DFT results

Task: estimate the PBEsol result for Cu-site Pd in Au-Cu-In-Sn compound AuCu2InSn4 (P-3m1) (substitution level 1/8).
Answer: substitution energy E_sub -1.11 eV

Q: What does optB88-vdW give for Sn substituting for Sb (site 2 of 3) in SbS (P-3m1) (1 in 24) (remark: doubtful: it includes the strain energy of another functional's geometry)?
A: The substitution energy E_sub is -0.40 eV.

Q: What does MACE-MPA-0 (machine-learned potential) give for the Cr-Sn compound Cr4Sn (I4/m)?
A: The mean atomic volume is 13.3 Å³ per atom.

Task: estimate the PBEsol result for a thin film exposing the (100) face of Mg-Hf-Bi compound MgHfBi (~11 Å slab cut parallel to {110} of the tetragonal parent structure, with Cd occupying the outermost Mg sites).
Answer: DOS near EF (about ±0.2 eV) 0.448 states/eV per atom

Task: estimate the PET-OMat-S (machine-learned potential) result for Cu-site Si in copper indium telluride CuInTe2 (I-42d) (substitution level 1/8).
Answer: substitution energy E_sub 2.07 eV

Q: What does PBEsol give for the (11-20) face of Ta-W-Mo compound Ta3W2Mo (P3m1) (6.8 Å thick)?
A: The electron work function is 4.83 eV.

Q: What does r2SCAN give for the titanium tantalum boride TiTaB3 (Cmcm)?
A: The lattice constant a is 3.258 Å, the lattice constant b is 19.20 Å, the unit cell dimension c is 3.077 Å, the density is 9.016 g/cm³, the nearest-neighbor distance averaged over all atoms is 2.007 Å and the closest atom–atom distance is 1.741 Å.

Q: What does PBEsol give for Fe-site Cu (13-fold site) in iron silicide Fe2Si (P-62m) (substitution level 1/18)?
A: The substitution energy E_sub is 0.58 eV.